| Crystal | Case | Method | Remark | Double acceptor level (-1/-2) above Ev [eV] | Double acceptor level (-1/-2) below Ec [eV] |
|---|---|---|---|---|---|
| baddeleyite-type hafnium dioxide | carbon on the oxygen site (C_O), O site surrounded by 4 Hf atoms averaging 2.20 Å away, m_tot(q = -1) = 1 μB, m_tot(q = -2) = 0 μB | HISS | one charge is never the lowest (negative U); this method missed its lab check | 3.68 | 2.90 |